compound, space group, system, functional, remark, result
Mo2S2SeTe, P-6m2, "I substituting for Se, 1 in 6", DFT-LDA, doubtful: it includes the strain energy of another functional's geometry, substitution energy E_sub 1.0 eV
Ag1 Cu4 Sn1, #216, "point defect Al_Sn, 1 out of 4", MS-B86bl, -, DOS within ~0.4 eV of E_F 0.369 states/eV per atom